r²SCAN+rVV10 run on amorphous Al89Si11 oxynitride with 42% N (remark: a learned potential made the glass; this method failed its lab check; its conductivities tend to be low) finished: Allen-Feldman thermal conductivity at 600 K = 1.84 W/m·K
r²SCAN+rVV10 run on amorphous Sb32Ag5Se63 (remark: a learned potential made the glass) finished: ρ = 5.29 g/cc
r²SCAN+rVV10 run on non-crystalline Zn2SnO4 (remark: a learned potential made the glass; this method failed its lab check; its conductivities tend to be low) finished: Allen-Feldman thermal conductivity at room temperature = 0.805 W/m·K, D_th at room temperature = 0.303 mm²/s
r²SCAN run on non-crystalline Si21.8Ba9.3Zr9.3O35.8N23.8 (remark: a learned potential made the glass) finished: ε(0) = 12.762